We ran PBE on Ti9O (space group C2/m) and found that its ΔE vs. competing phases is 26 meV per atom.

We ran r2SCAN on MgNi<sub>3</sub> intermetallic (space group I4/mmm, no. 139) and found that its V/N is 11.8 Å³ per atom.

We ran r2SCAN+rVV10 on V9O8Cl2 (space group R-3m) and found that its density is 5.16 g/cm³ and its atomisation energy per atom is 5.82 eV per atom.

When lead magnesium iodide (PbMg<sub>2</sub>I<sub>6</sub>) (space group P-31m, no. 162) is calculated with HSE06+D3, the net magnetic moment μ is 0.00 μ_B/atom.

When SrPdIn2 (space group Cmcm) is calculated with r2SCAN, the V/N is 24.7 Å³ per atom.

We ran r2SCAN on ThPb intermetallic (space group Cmcm, no. 63) and found that its theoretical energy band gap is 0.00 eV.

When YMgGa intermetallic (space group P-62m, no. 189) is calculated with r2SCAN, the bulk modulus is 64 GPa.

We ran r2SCAN+rVV10 on rubidium molybdenum chloride (Rb<sub>3</sub>Mo<sub>2</sub>Cl<sub>9</sub>) (space group R3m, no. 160) and found that its net magnetic moment μ is 0.00 μ_B/atom.

We ran RPBE against the same mixture on Mn5Si3-type Zr<sub>5</sub>Si<sub>3</sub> (compare: mixture) and found that its energy above the competing-phase mixture (RPBE) is 21 meV per atom.

When thallium copper magnesium selenide (TlCuMgSe<sub>2</sub>) (space group I-4m2, no. 119) is calculated with HSE06, the theoretical smallest valence-to-conduction band separation at the same k-point is 1.97 eV.

When Rb2CuAuCl6 (space group I4/mmm) is calculated with HSEsol, the theoretical energy band gap is 1.21 eV.

We ran r2SCAN on Fe<sub>5</sub>Si<sub>2</sub>P (space group Cmcm, no. 63) and found that its V/N is 11.2 Å³ per atom.

We ran r2SCAN on strontium rhenium nitride (SrReN<sub>3</sub>) (space group R3m, no. 160) and found that its formation energy is -0.61 eV per atom.

We ran r2SCAN+rVV10 on CmBO<sub>3</sub> (space group R-3c, no. 167) and found that its formation energy is -3.18 eV per atom.

We ran r2SCAN+rVV10 on (CNCl)<sub>3</sub>(CCl<sub>4</sub>) (space group R3, no. 146) and found that its formation energy is 0.12 eV per atom.

When ZrTiAsO (space group P4/nmm, no. 129) is calculated with r2SCAN, the density is 6.42 g/cm³, the ΔE vs. competing phases is 161 meV per atom, the atomisation energy per atom is 5.94 eV per atom and the N(E<sub>F</sub>) is 0.29 per eV per atom.